At the MS0 level, the (010) surface plane of MoW₂Nb in Immm (film thickness 9.0 Å) shows a density of states within about 0.2 eV of the Fermi level of 0.668 states/eV per atom. At the DFT-PBEsol level, the (010) surface plane of Rh₅W in Amm2 (film thickness 4.1 Å) shows a density of states within about 0.2 eV of the Fermi level of 1.464 states/eV per atom. According to PBEsol+SOC, the (110) surface plane of Cr₂FeSe₄ in C2/m (film thickness 10.2 Å) has a density of states within about 0.2 eV of the Fermi level of 0.742 states/eV per atom, a largest spin moment on one atom of 2.878 μB and a largest orbital moment on one atom, in size of 0.143 μB. At the DFT (r2SCAN) level, a film, in (100) orientation, of SnPd₂Pt₂ (~9 Å slab cut parallel to {100} of the tetragonal parent structure, with Co occupying the outermost Pd sites) shows a density of states within about 0.2 eV of the Fermi level of 0.587 states/eV per atom, a spin polarisation near the Fermi level of -23.99 % and a largest spin moment on one atom of 2.188 μB. At the DFT (r2SCAN) level, the (101̄0) surface plane of AlCu₂Ca in P6₃/mmc (film thickness 7.3 Å) shows a density of states within about 0.2 eV of the Fermi level of 0.572 states/eV per atom. At the DFT-PBEsol level, the (001) surface plane of Cu₅Pt₂ in C2/c (film thickness 13.6 Å) shows a density of states within about 0.2 eV of the Fermi level of 0.419 states/eV per atom. According to OFR2, RhIr₂Sc₄ in R3̄m has a density of states within about 0.2 eV of the Fermi level of 0.588 states/eV per atom. According to MGGAC, the (100) surface plane of Al₈Mo₃ in C2/m (film thickness 9.0 Å) has a density of states within about 0.2 eV of the Fermi level of 0.434 states/eV per atom. At the WC level, the (001) surface plane of Ti₂Zr₂C₃ in C2/m (film thickness 5.3 Å) shows a density of states within about 0.2 eV of the Fermi level of 0.988 states/eV per atom. According to vdW-DF3-opt1, the (100) surface plane of Ir₄In₂CaGe₄ in I4̄2m (film thickness 10.3 Å) has a density of states within about 0.2 eV of the Fermi level of 0.473 states/eV per atom. At the r²SCAN+D3(BJ) level, the (001) surface plane of tetragonal CsO₂ (film thickness 17.9 Å) shows a density of states within about 0.2 eV of the Fermi level of 2.383 states/eV per atom. According to TASK, the (101) surface plane of SnAu₂ in I4/mmm (film thickness 13.6 Å) has a density of states within about 0.2 eV of the Fermi level of 0.292 states/eV per atom. According to DFT (r2SCAN), Ru₂NbTi in P4/mmm has a density of states within about 0.2 eV of the Fermi level of 0.768 states/eV per atom. According to hybrid DFT (HSE06), the (101̄0) surface plane of Al₂Ag₃Au₃ in P6̄2m (film thickness 6.3 Å) has a density of states within about 0.2 eV of the Fermi level of 0.215 states/eV per atom. At the r²SCAN+rVV10 level, the (100) surface plane of Ni₃Si in I4/mmm (film thickness 3.5 Å) shows a density of states within about 0.2 eV of the Fermi level of 0.860 states/eV per atom. According to DFT (r2SCAN), the (0001) surface plane of ZnCu₂Mg₄ in R3̄m (film thickness 14.1 Å) has a density of states within about 0.2 eV of the Fermi level of 0.351 states/eV per atom. According to DFT (r2SCAN), the (100) surface plane of NiMoSi in Pnma (film thickness 8.9 Å) has a density of states within about 0.2 eV of the Fermi level of 0.548 states/eV per atom. According to MVS, the (100) surface of TaNiSi in Pnma (12.3 Å film) has a density of states within about 0.2 eV of the Fermi level of 0.777 states/eV per atom. At the hybrid DFT (HSE06) level, the (110) surface plane of ZnScMg₂ in P4mm (film thickness 4.4 Å) shows a density of states within about 0.2 eV of the Fermi level of 0.567 states/eV per atom. According to r²SCAN+SOC, the (10-10) surface of Y3Ag2Al in P-3m1 (17.5 Å film) has a density of states within about 0.2 eV of the Fermi level of 0.685 states/eV per atom. According to hybrid DFT (HSE06), the (100) surface plane of NiRhMg₄ in I422 (film thickness 9.3 Å) (remark: doubtful) has a density of states within about 0.2 eV of the Fermi level of 0.352 states/eV per atom. According to hybrid DFT (HSE06), the (112̄0) surface plane of Hf₄C₂SiGe in P6̄m2 (film thickness 6.5 Å) (remark: doubtful: the cell's symmetry or starting geometry may have kept it from a lower structure) has a density of states within about 0.2 eV of the Fermi level of 0.458 states/eV per atom. According to SG4, AlCu₄Y₅ in P4/mmm has a density of states within about 0.2 eV of the Fermi level of 0.616 states/eV per atom. According to hybrid DFT (HSE06), the (001) surface of HfNi4P2 in P42/mnm (5.3 Å film) has a density of states within about 0.2 eV of the Fermi level of 0.558 states/eV per atom. At the v2-sregTM level, an ultrathin sheet of MoZrTe₄ in Cm (1 monolayer) (remark: doubtful: the average over energy may be far from the value at the Fermi level itself, and can even change the other way) shows a density of states within about 0.2 eV of the Fermi level of 0.727 states/eV per atom. According to DFT (r2SCAN), FeSrB in P4/nmm has a density of states within about 0.2 eV of the Fermi level of 0.499 states/eV per atom, a spin polarisation near the Fermi level of -52.78 % and a largest spin moment on one atom of 1.055 μB. At the DFT-PBEsol level, a film, in (010) orientation, of Cr₂B (around 7 angstroms thick, outermost chromium swapped out for molybdenum) shows a density of states within about 0.2 eV of the Fermi level of 1.009 states/eV per atom, a spin polarisation near the Fermi level of 3.58 % and a largest spin moment on one atom of 0.243 μB. At the DFT-PBEsol level, Cu₄PdPt₅ in P4/mmm (remark: doubtful) shows a density of states within about 0.2 eV of the Fermi level of 1.088 states/eV per atom. At the BEEF-vdW level, a film, in (010) orientation, of SnAg₂Se₃ (parent-cubic {110} orientation, thickness of about 13 Å, with replacement of the outermost selenium by tellurium) shows a density of states within about 0.2 eV of the Fermi level of 0.185 states/eV per atom. According to r²SCAN+SOC, WVTaSi₆ in Fmm2 has a density of states within about 0.2 eV of the Fermi level of 0.282 states/eV per atom. According to DFT-PBEsol, the (101) surface of Ba2Zn in I4/mcm (11.0 Å film) has a density of states within about 0.2 eV of the Fermi level of 1.415 states/eV per atom. At the DFT (r2SCAN) level, the (100) surface plane of AuRh₂Zr₂ in P4/mbm (film thickness 11.0 Å) (remark: doubtful: the cells may differ in a second way, such as a distortion that only some of them made, so their differences needn't come from the stated change) shows a density of states within about 0.2 eV of the Fermi level of 0.527 states/eV per atom.